Simulation summary

Formula & Symmetry & Method & Remark & Result \\
\hline
Sr$_2$CoPtO$_6$ & P2$_1$/c, no. 14 & r²SCAN+U & - & ρλ along the worst axis 40.3 ×10⁻¹⁶ Ω m²; degree of transport spin polarisation -100 % \\
K$_5$CuAs$_2$ & P6$_3$/mmc, no. 194 & DFT-r2SCAN & - & r2SCAN gap without SOC 0.67 eV \\
ScHfRuRh & P4mm, no. 99 & DFT-r2SCAN & - & D(E$_F$) 0.28 per eV per atom \\
CsZnBr$_3$ & C2/m, no. 12 & r²SCAN+rVV10 & - & 44 component of the elastic stiffness tensor in Voigt notation 7.5 GPa; 55 component of the elastic stiffness tensor in Voigt notation 7.3 GPa; 66 component of the elastic stiffness tensor in Voigt notation 9.6 GPa; 15 component of the elastic stiffness tensor in Voigt notation 0.8 GPa; 25 component of the elastic stiffness tensor in Voigt notation 0.3 GPa; 35 component of the elastic stiffness tensor in Voigt notation 0.6 GPa \\
La$_8$Co$_2$In & C2/m, no. 12 & DFT-r2SCAN & - & 11 component of the elastic stiffness tensor in Voigt notation 58.7 GPa; 12 component of the elastic stiffness tensor in Voigt notation 32.3 GPa; 13 component of the elastic stiffness tensor in Voigt notation 25.7 GPa; 22 component of the elastic stiffness tensor in Voigt notation 40.8 GPa; 23 component of the elastic stiffness tensor in Voigt notation 19.3 GPa; 33 component of the elastic stiffness tensor in Voigt notation 64.8 GPa \\
Ba$_2$Au$_3$ZnSb$_4$ & P$\bar{4}$m2, no. 115 & r²SCAN+rVV10 & - & E$_f$ -0.65 eV/atom \\
alpha-thorium dicarbide & C2/c, no. 15 & DFT-r2SCAN & - & optical reflectivity R at 450 nm 48 %; optical reflectivity R at 550 nm 70 %; optical reflectivity R at 633 nm 70 %; optical reflectivity R at 650 nm 70 % \\
Ni9InAl2 & P4/mmm & DFT-r2SCAN & - & compression modulus 191 GPa \\
ZrGaAl6 & Cmmm & DFT-r2SCAN & - & Drude plasma frequency 5.45 eV; root-mean-square Fermi velocity 7.51 ×10⁵ m/s; ρ·λ 13.8 ×10⁻¹⁶ Ω m²; lowest plasma frequency ω$_p$ 4.76 eV; maximum plasma frequency 6.12 eV; product of resistivity and electron mean free path along the most favourable axis 11.2 ×10⁻¹⁶ Ω m² \\
Cs4Pr6C2I13 & I41/amd & r²SCAN+rVV10 & - & average volume per atom 40.9 A^3/atom \\
LaCo$_2$B$_2$ & I4/mmm, no. 139 & DFT-r2SCAN & - & mean Bader effective charge Q$_B$ of La 1.53 e; mean Bader effective charge Q$_B$ of Co -0.15 e; mean Bader effective charge Q$_B$ of B -0.61 e \\
Tl$_3$PrDy$_2$Te$_6$ & C2/m, no. 12 & DFT-HSE06 & 4f levels left out & calculated smallest direct band-gap energy E$_g$,dir 1.64 eV; calculated energy gap including spin-orbit interaction 0.82 eV; calculated min. direct gap (incl. SOC) 1.43 eV \\